First-principles data

crystal, system, theory, remark, result
alpha-cristobalite SiO2 (101) surface carrying 4.9 × 10¹⁴ single silanols/cm², "band of the Si-O stretch of OH bonded to Si (mixed with the motion of the slab's own bonds; the higher in wavenumber of 2 such; one mode per cell) at the reacting site after the step O-HfI3* + H2S → O-HfI2(SH)* + HI (earlier: HfI4 binds at O-H and loses I as HI), supercell cross-section 1.6 nm²", r2SCAN+rVV10, the product may have lower forms, avg. bond length (stretching bonds) 1.612 Å; Cartesian interatomic force constant along the bond 29.6 eV/Å²; band composition (share of the assigned motion) 78 %
"Si(100)-(2×1):H,NH2 (one of each per dimer, NH2 at the same end of every dimer in a row)", "band of the Hf-N stretch of N bonded to two C and Hf (mixed with the motion of the slab's own bonds; the lower in wavenumber of 2 such; one mode per cell) at the reacting site after the step N-H* + Hf(NEtMe)4 → N-Hf(NEtMe)3* + HNEtMe, supercell cross-section 1.2 nm²", PBEsol, the product may have lower forms, avg. bond length (stretching bonds) 2.066 Å
amorphous InGaZnO4 with a surface OH density of 6.9 nm⁻², "band of the Ga-O stretch of OH bonded to Ga (one mode per cell) at the reacting site after the step O-AlCl2* + H2O → O-AlCl(OH)* + HCl (earlier: AlCl3 monomer binds at O-H and loses Cl as HCl), supercell cross-section 1.2 nm²", rev-vdW-DF2, "one small patch, and a learned potential made the glass; the product may have lower forms", avg. bond length (stretching bonds) 1.845 Å
β-Si3N4(0001) with 6.0 NH2 and 6.0 NH per nm², "band of the symmetric N-H stretch of hydrogen-bonded NH2 bonded to Hf and Si (one mode per cell) at the reacting site before the step N-H* + N-HfCl3* → (N)2HfCl2* + HCl (earlier: HfCl4 binds at N-H and loses Cl as HCl), 1.5 nm² cell", PBEsol, -, avg. bond length (stretching bonds) 1.033 Å